First-principles data

A neutral missing Si atom (site 4 of 7) in Ge₉Si₇ (space group Pmm2) (cell size N_atoms = 32) was studied in r2SCAN, where its mean outward NN displacement Δr around the defect equals -0.159 angstrom and its largest host-atom relaxation distance equals 1.152 angstrom. Within HSE06, the (110) surface of TaPd (space group P4/mmm) (5.9 Å film) is found to have an E_vac − EF of 4.29 eV. the PtBa₂(112̄0) surface (space group R3̄m) (film 9.0 angstroms in thickness) was studied in SevenNet-l3i5 (machine-learned potential), where its surface energy γ equals 0.30 J/m2. A neutral missing Sn atom in BiSn₂Ba₃O₉ (space group P3̄m1) (cell size N_atoms = 30) was studied in r2SCAN, where its mean outward NN displacement Δr around the defect equals 0.180 angstrom and its largest host-atom relaxation distance equals 0.275 angstrom. Within PBEsol, SnGe₅ (space group P2₁/m) is found to have a ΔHf of 0.03 eV per atom. Within r2SCAN, a (100) thin film of Al₆Ni₃PtCo₂ (approximately 12 Å in thickness, {102}-oriented in the parent tetragonal frame, ruthenium in place of the outermost cobalt) is found to have a density of states N(E) averaged over approximately EF ± 0.2 eV of 0.437 states/eV per atom, a spin polarisation of the electronic states near the Fermi level of -7.39 % and a largest on-site spin moment of 1.021 μB. Within r²SCAN+rVV10, Mo3ReS6Te2 (space group Pmm2) (remark: doubtful: it includes the strain energy of another functional's geometry) is found to have a ΔHf of -0.72 eV per atom. Within PET-OMat-S (machine-learned potential), In₃MgCa₂Sr₂ (space group R3m) is found to have an isotropic aggregate VS of 1.850 km s⁻¹ and a ΘD (elastic) of 194.0 K. Within HSE06, the PdPtTe₂Se₂(010) surface (space group Pc) (film 19.6 angstroms in thickness) (remark: doubtful: it includes the strain energy of another functional's geometry) is found to have a surface energy γ of 0.17 J/m2. the Cu₂TlCsCl₄(010) surface (space group I222) (film 11.9 angstroms in thickness) was studied in LDA (remark: doubtful: it includes the strain energy of another functional's geometry), where its surface energy γ equals 0.18 J/m2. An Au substitutional on Cu (site 1 of 2) in Cu₂Ag₅Co₇ (space group P3m1) (25% Au-doped) was studied in PBEsol, where its density of states N(E) averaged over approximately EF ± 0.4 eV equals 0.767 states/eV per atom, its spin polarisation of the electronic states near the Fermi level equals -56.78 %, its net spin magnetization integrated over the cell equals 23.37 μB and its largest on-site spin moment equals 1.755 μB. A neutral Rh self-interstitial in Rh₂SrP₂ (space group P3₂21) (supercell size: 30 atoms, reference: pure elements) was studied in vdW-DF3-opt2 (remark: doubtful: it includes the strain energy of another functional's geometry), where its formation enthalpy equals 1.16 eV. A Se substitutional on As (site 2 of 5) in Al₅InAs₅Sb (space group Pm) (site fraction 1/20) was studied in mBEEF (remark: doubtful: it includes the strain energy of another functional's geometry), where its substitution energy E_sub equals 0.81 eV. Within r²SCAN+D3(BJ)-ATM, a neutral C interstitial in Al₂Cu₃Ag₂ (space group R3m) (supercell size: 28 atoms, reference: pure elements) is found to have a formation enthalpy of 1.73 eV. A neutral missing Ti atom in Cu₄TiMg (space group F4̄3m) (supercell size: 24 atoms, reference: pure elements) was studied in HSE06 (remark: doubtful: it includes the strain energy of another functional's geometry), where its formation enthalpy equals 0.65 eV. Within LDA, NiPt₄Fe₄ (space group I4/mmm) (remark: doubtful: it includes the strain energy of another functional's geometry) is found to have a ΔHf of -0.08 eV per atom. Within WC, the NaO₂Br(010) surface (space group P2₁/c) (film 11.3 angstroms in thickness) is found to have a theoretical smallest direct gap of 2.045 eV. the corundum-type V₂O₃(112̄0) surface (space group R3̄c) (film 7.2 angstroms in thickness) was studied in HISS, where its largest on-site spin moment equals 1.707 μB. Within r²SCAN+rVV10, Mn substituting for Sc in LaScAl2 (space group Fm-3m) (1 in 8) is found to have a substitution energy E_sub of 1.00 eV. SnCdAsP (space group I2₁2₁2₁) was studied in rev-vdW-DF2, where its average volume per atom equals 27.3 Å³/atom. A Ta substitutional on Zn in ilmenite-type ZnSiO₃ (space group R3̄) (site fraction 1/8) was studied in HSE06 (remark: doubtful: it includes the strain energy of another functional's geometry), where its substitution energy E_sub equals 2.56 eV. Within r2SCAN, Al₃Cu₄Ag (space group P3m1) is found to have a unit-cell edge length a of 2.752 angstrom, a c lattice constant of 16.79 angstrom, a mass density of 6.681 g/cm³, a mean nearest-neighbor separation of 2.588 angstrom and a shortest interatomic distance of 2.499 angstrom. Within HSE06, Sn₈PdAgNi₄ (space group C2/m) is found to have a ΔHf of -0.26 eV per atom. A neutral Ni-on-Ga antisite in TaNi6Ga (space group P4/mmm) (32-atom cell, from the pure elements) was studied in optPBE-vdW (remark: doubtful: it includes the strain energy of another functional's geometry), where its formation enthalpy equals 1.39 eV.